First-principles data

Compound  System  Functional  Remark  Result
a free-standing (-111) film of 6 cation layers cut from monoclinic (P21/c) HfO2  bare, doped with 1 Si for Hf per 44 Å² cell, dopants in the middle layers  LDA on r²SCAN+rVV10 geometries  not checked against measurements  solution energy (taking up α-cristobalite and giving off monoclinic HfO2) 1.755 eV per Si; magnitude of the change on doping in the vacuum-level step 0.06 eV
isolated slab with 6 metal-atom layers built from bulk ferroelectric Pca21 Hf$_{0.5}$Zr$_{0.5}$O$_2$ in the (100) orientation  polar axis c, Hf and Zr in alternate planes, 1×2 cell, bare, doped with 1 Si for Hf per 51 Å² cell, dopants in the second cation layer at the face with the lower vacuum level before doping  r²SCAN+rVV10  not checked against measurements; the doped film is only metastable  solution energy (taking up α-cristobalite and giving off monoclinic HfO2) 0.231 eV per Si; change on doping in the vacuum-level step (face with the higher vacuum level before doping minus face with the lower vacuum level before doping) -0.07 eV
a free-standing (101) film of 6 cation layers cut from tetragonal (P42/nmc) ZrO2  indexed on a 3.6 × 3.6 × 5.2 Å cell, bare, doped with 1 Si for Zr per 45 Å² cell, dopants in the middle layers  r²SCAN on r²SCAN+rVV10 geometries  not checked against measurements  solution energy (taking up α-cristobalite and giving off monoclinic ZrO2) 0.965 eV per Si; magnitude of the change on doping in the vacuum-level step 0.09 eV